Computed values

a 5-layer stack of MoS2 in AbA CaC AcA CaC AcA stacking (stacking listed bottom to top, anions in uppercase) was studied in HSE06 on r2SCAN+rVV10 geometries (remark: not checked against measurements), where its VBM at Γ relative to the vacuum level above equals -5.766 eV, its projected weight of the highest-energy valence band state on layer 1 from the bottom equals 9 %, its projected weight of the highest-energy valence band state on layer 2 from the bottom equals 30 %, its projected weight of the highest-energy valence band state on layer 3 from the bottom equals 35 %, its projected weight of the highest-energy valence band state on layer 4 from the bottom equals 21 % and its projected weight of the highest-energy valence band state on layer 5 from the bottom equals 4 %.